First-principles data

Formula, Symmetry, Method, Result
Pu2Ni4GaSi3, P-4m2, r2SCAN meta-GGA, Pu 6d projected DOS at the Fermi level (states/eV per Pu atom) 0.52; Pu 5f projected DOS at the Fermi level (states/eV per Pu atom) 2.11; Ni 3d projected DOS at the Fermi level (states/eV per Ni atom) 0.56; Ga 4s projected DOS at the Fermi level (states/eV per Ga atom) 0.025; Ga 4p projected DOS at the Fermi level (states/eV per Ga atom) 0.34; Si 3p projected DOS at the Fermi level (states/eV per Si atom) 0.31
Sc3NbCo4, "I4/mmm, no. 139", r2SCAN meta-GGA, Sc 3d projected DOS at the Fermi level (states/eV per Sc atom) 0.25; Nb 4d projected DOS at the Fermi level (states/eV per Nb atom) 0.76; Co 3d projected DOS at the Fermi level (states/eV per Co atom) 0.17
CaZn5, "Pnma, no. 62", r2SCAN meta-GGA, Ca 3d projected DOS at the Fermi level (states/eV per Ca atom) 0.59; Zn 3d projected DOS at the Fermi level (states/eV per Zn atom) 0.007
Pd2RuTe2, Ibam, r2SCAN meta-GGA, Pd 4d projected DOS at the Fermi level (states/eV per Pd atom) 0.33; Ru 4d projected DOS at the Fermi level (states/eV per Ru atom) 0.79; Te 5s projected DOS at the Fermi level (states/eV per Te atom) 0.024; Te 5p projected DOS at the Fermi level (states/eV per Te atom) 0.33
Ni2PtAl3, "P-3m1, no. 164", r2SCAN meta-GGA, Ni 3d projected DOS at the Fermi level (states/eV per Ni atom) 0.49; Pt 5d projected DOS at the Fermi level (states/eV per Pt atom) 0.24; Al 3p projected DOS at the Fermi level (states/eV per Al atom) 0.23
SrAg2Al2, "I4/mmm, no. 139", r2SCAN meta-GGA, Sr 4d projected DOS at the Fermi level (states/eV per Sr atom) 0.62; Ag 4d projected DOS at the Fermi level (states/eV per Ag atom) 0.067; Al 3p projected DOS at the Fermi level (states/eV per Al atom) 0.64
Mg2Ni3P, R-3m, r2SCAN meta-GGA, Ni 3d projected DOS at the Fermi level (states/eV per Ni atom) 0.54; P 3p projected DOS at the Fermi level (states/eV per P atom) 0.34
Ni3S, "C2, no. 5", r2SCAN meta-GGA, Ni 3d projected DOS at the Fermi level (states/eV per Ni atom) 0.87; S 3p projected DOS at the Fermi level (states/eV per S atom) 0.27
Chevrel-phase YMo6Se8, -, r2SCAN meta-GGA, Y 4d projected DOS at the Fermi level (states/eV per Y atom) 0.21; Mo 4d projected DOS at the Fermi level (states/eV per Mo atom) 0.82; Se 4p projected DOS at the Fermi level (states/eV per Se atom) 0.27
bilayer manganite Sr2LaMn2O7, -, r2SCAN+U, Sr 4d projected DOS at the Fermi level (states/eV per Sr atom) 0.004; La 5d projected DOS at the Fermi level (states/eV per La atom) 0.003; La 4f projected DOS at the Fermi level (states/eV per La atom) 0.001; Mn 3d projected DOS at the Fermi level (states/eV per Mn atom) 0.21; O 2p projected DOS at the Fermi level (states/eV per O atom) 0.043
ordered Sn2SbTe0.5Se0.5, "Fmm2, no. 42", r2SCAN+rVV10, Se 4p projected DOS at the Fermi level (states/eV per Se atom) 0.18
LaZn2Al2, "I4/mmm, no. 139", r2SCAN meta-GGA, La 5d projected DOS at the Fermi level (states/eV per La atom) 0.57; La 4f projected DOS at the Fermi level (states/eV per La atom) 0.071; Zn 3d projected DOS at the Fermi level (states/eV per Zn atom) 0.010; Al 3p projected DOS at the Fermi level (states/eV per Al atom) 0.26